formula & symmetry & theory & remark & result \\
\hline
AlCuS$_4$Sn & I-4, no. 82 & r²SCAN & - & hole mass (harmonic mean over directions) 0.811 m_e \\
NaGaGeSe4 & I-4 & LDA & - & hole mass (harmonic mean over directions) 0.804 m_e \\
F$_6$LiLuRb$_2$ & Fm-3m, no. 225 & PBEsol & doubtful & hole mass (harmonic mean over directions) 6.778 m_e \\
SnZrCl6 & R-3 & HSEsol & doubtful & hole mass (harmonic mean over directions) 1.240 m_e \\
KRbS & P4$_2$/mmc, no. 131 & PBEsol & - & hole mass (harmonic mean over directions) 2.387 m_e; shear modulus (Hill average) 8.43 GPa; Young's modulus (Hill average) 22.03 GPa; elastic constant C11 30.21 GPa; elastic constant C12 15.23 GPa \\
FeLiO$_3$ & R-3, no. 148 & r²SCAN & doubtful & hole mass (harmonic mean over directions) 4.087 m_e \\
K2SeCl4 & I4/mmm & LDA (VWN) & doubtful & hole mass (harmonic mean over directions) 5.812 m_e \\
F$_6$SrTe & C2/m, no. 12 & rev-vdW-DF2 & doubtful & hole mass (harmonic mean over directions) 1.319 m_e \\
Br$_4$Cl$_2$CsRb$_5$ & C2/m, no. 12 & PBEsol & - & hole mass (harmonic mean over directions) 1.653 m_e; shear modulus (Hill average) 7.07 GPa; Young's modulus (Hill average) 18.20 GPa; highest zone-centre vibration of the computed cell 114.0 cm⁻¹; energy of mixing from Cs3ClBr2 and Rb3ClBr2 in the Immm structure 2.146 meV/atom; Poisson's ratio (Hill average) 0.287 \\
MgY2O4 & Cmce & HSE06 & doubtful & hole mass (harmonic mean over directions) 1.742 m_e \\
La$_4$LiS$_8$Y & I-4, no. 82 & PBEsol & - & hole mass (harmonic mean over directions) 0.794 m_e; shear modulus (Hill average) 35.99 GPa; Young's modulus (Hill average) 92.64 GPa; elastic constant C11 134.1 GPa; elastic constant C12 33.92 GPa; elastic constant C13 46.73 GPa \\
BaBiRb & P4/nmm, no. 129 & r²SCAN & doubtful & hole mass (harmonic mean over directions) 1.098 m_e \\
BiF$_6$K$_2$Li & R-3, no. 148 & WC & doubtful & hole mass (harmonic mean over directions) 3.382 m_e \\
Br$_3$H$_2$ITl$_2$ & Fmm2, no. 42 & r²SCAN & - & hole mass (harmonic mean over directions) 0.552 m_e; highest zone-centre vibration of the computed cell 1165 cm⁻¹; energy of mixing from TlHBr2 and TlHI2 in the I4/mcm structure 3.886 meV/atom \\
BeLiAgGeS4 & I-4, No. 82 & LDA & doubtful & hole mass (harmonic mean over directions) 0.809 m_e \\
CsTe$_2$Y & P6$_3$/mmc, no. 194 & PBEsol & - & hole mass (harmonic mean over directions) 0.405 m_e; shear modulus (Hill average) 16.94 GPa; Young's modulus (Hill average) 42.60 GPa; elastic constant C11 47.46 GPa; elastic constant C12 18.47 GPa \\